Ca3Ag2AuIn3 intermetallic [P-62m] was studied in r²SCAN, where its colour CIELAB (L*) equals 84, its colour CIELAB (a*) equals -1, its colour CIELAB (b*) equals 8 and its colour CIELAB (C*) equals 8. Within r²SCAN, Th2CoC [Cmcm] is found to have a field gradient Vzz (Co) of -3.67 ×10²¹ V/m², a field gradient's asymmetry (Co) of 0.83, a quadrupole coupling size (Co) of 37.3 MHz, a highest NQR line (Co) of 7.41 MHz, a field gradient Vzz (C) of 0.33 ×10²¹ V/m² and a field gradient's asymmetry (C) of 0.28. Within HSE06, GdCoOs intermetallic [Imma] is found to have a computed band gap of 0.0 eV. Within r²SCAN, thallium silver lead fluoride (TlAgPbF6) [P4_2nm] is found to have a mean electron mass of 4.30 electron masses. Sc3Se2S2 [C2/m] was studied in r²SCAN, where its nearest neighbours (Sc–S) equals 2.54 Å and its nearest neighbours (Sc–Se) equals 2.72 Å. SrPt2CuGa intermetallic [I-4m2] was studied in r²SCAN, where its electrons per atom (filled shells, Ga 4p) equals 2.2 and its band centre from the Fermi level (filled shells, Ga 4p) equals -3.70 eV. Within r2SCAN+rVV10, lanthanum actinium thorium arsenide (LaAcTh2As4) [P2/m] is found to have an interband ε2 (3 eV) of 7.4 and an interband ε2 (5 eV) of 8.4. Au2InSbSe4 [P1] was studied in r2SCAN+rVV10 shifted to the HSE06 gap, where its refractive index at long wavelengths equals 3.05, its electronic permittivity equals 9.31, its refractive index at 589 nm equals 3.85, its birefringence at long wavelengths equals 0.256, its birefringence at 589 nm equals 0.507 and its onset of direct absorption at 1 per μm equals 1.84 eV. Ba3Au4Zn7 intermetallic [C2/m] was studied in r²SCAN, where its absorption of a small sphere in water (400 to 700 nm) equals 20 μm²/μm³ and its absorption of a small sphere in water (700 to 1350 nm) equals 5.1 μm²/μm³. SrTeSe2 [Pm] was studied in HSE06, where its computed band gap with spin-orbit coupling equals 0.00 eV. Within r²SCAN, CaFeIn4 intermetallic [Pmma] is found to have an energy of formation of -0.2 eV per atom. Within r2SCAN+rVV10, barium calcium copper telluride (BaCaCuTe3) [Cmcm] is found to have an absorption of a small sphere in water (400 to 700 nm) of 2.3 μm²/μm³ and an absorption of a small sphere in water (700 to 1350 nm) of 15 μm²/μm³. Ta2V3Co intermetallic [R-3m] was studied in r²SCAN, where its net moment equals 0.3 μB per atom. AgCuPu2O8 [P-1] was studied in r2SCAN+U, where its energy of formation equals -1.8 eV per atom. NbIr5 [Cmmm] was studied in r²SCAN, where its mean Bader basin volume (Nb) equals 10.8 Å³ and its mean Bader basin volume (Ir) equals 15.4 Å³. BaNi2In intermetallic [R-3m] was studied in r²SCAN, where its width of hyperbolic range equals 0.11 eV and its mean interband ε2 from 800 to 2500 nm equals 17. Within r2SCAN + SOC, C26H36N2O6P2 [P-1] is found to have a valence spin splitting of 0.00 meV, a valence spin splitting coefficient α of 0.00 eV Å, a conduction spin splitting of 0.00 meV and a conduction spin splitting coefficient α of 0.00 eV Å. Tl2InNpBr8 [P2/m] was studied in r2SCAN+U, where its magnetisation equals 0.10 T. Within r²SCAN, HfNb2Au6 intermetallic [R-3m] is found to have an electrons per atom (filled shells, Hf 5d) of 3.1, a band centre from the Fermi level (filled shells, Hf 5d) of -2.88 eV, an electrons per atom (filled shells, Nb 4d) of 4.4, a band centre from the Fermi level (filled shells, Nb 4d) of -2.47 eV, an electrons per atom (filled shells, Au 5d) of 9.6 and a band centre from the Fermi level (filled shells, Au 5d) of -5.25 eV. NaSr3BiO6 [R-3c] was studied in r2SCAN + SOC, where its valence spin splitting equals 0.00 meV, its valence spin splitting coefficient α equals 0.00 eV Å, its conduction spin splitting equals 0.00 meV and its conduction spin splitting coefficient α equals 0.00 eV Å. Na3Nd2TmTe6 [C2/m] was studied in r2SCAN+rVV10, where its distance to the next valence band equals 0.00 eV. Within r²SCAN, LaCoIn2 intermetallic [Cmcm] is found to have a quadrupole coupling size (Co) of 107 MHz, a highest NQR line (Co) of 22.9 MHz, a field gradient Vzz (In) of 6.77 ×10²¹ V/m², a field gradient's asymmetry (In) of 0.48, a quadrupole coupling size (In) of 126 MHz and a highest NQR line (In) of 20.7 MHz. Within r²SCAN, Ca2Ag3Ga4Sn intermetallic [P-4m2] is found to have a states at Fermi level with spin-orbit coupling of 0.36 per eV per atom. yttrium platinum zinc germanide (YPtZnGe2) [I-4m2] was studied in r²SCAN, where its plasma frequency equals 4.35 eV, its rms Fermi velocity equals 7.99 ×10⁵ m/s, its resistivity times mean free path equals 21.7 ×10⁻¹⁶ Ω m², its lowest plasma frequency equals 3.76 eV, its highest plasma frequency equals 4.61 eV and its resistivity times mean free path along best axis equals 20.3 ×10⁻¹⁶ Ω m². pyrochlore Tl2Mn2O7 was studied in r2SCAN+U, where its bulk modulus equals 196 GPa. Within r2SCAN+rVV10, RaPb3Se4 [Cmmm] is found to have a mean Bader charge (Ra) of 1.44 e, a mean Bader charge (Pb) of 0.95 e and a mean Bader charge (Se) of -1.07 e. lithium bismuth indium sulfide (LiBiIn4S8) [R3m] was studied in r2SCAN shifted to the HSE06 gap, where its computed onset above band gap equals 1.27 eV, its onset of direct absorption at 10 per μm equals 2.91 eV, its direct absorption at 589 nm equals 1.4 per μm and its efficiency of an ideal solar cell 0.5 μm thick by direct absorption equals 6.0 %. Within r2SCAN+rVV10, strontium lanthanum indium selenide (Sr2LaInSe4) [P2/m] is found to have a quadrupole coupling size (In) of 12.8 MHz and a highest NQR line (In) of 2.01 MHz. Within r2SCAN+rVV10 shifted to the HSE06 gap, KTl2AsCl6 [R-3] is found to have a refractive index at 589 nm (across c) of 2.08 and a refractive index at 589 nm (along c) of 2.09. Li2CmMo4PoO16 [P-4] was studied in r²SCAN, where its energy above hull equals 41 meV/atom, its cohesive energy equals 5.41 eV/atom, its density equals 6.14 g/cm³, its net moment equals 0.00 μB per formula unit and its formation energy with spin-orbit coupling equals -2.171 eV/atom. C6H4Cl4GaNSTe [P-1] was studied in r2SCAN+rVV10, where its field gradient Vzz (N) equals -4.44 ×10²¹ V/m², its field gradient's asymmetry (N) equals 0.14, its quadrupole coupling size (N) equals 2.20 MHz, its highest NQR line (N) equals 1.72 MHz, its field gradient Vzz (Ga) equals -1.20 ×10²¹ V/m² and its field gradient's asymmetry (Ga) equals 0.95. Within HSE06, C12H6O2Br4 [C2] is found to have a computed band gap of 4.0 eV.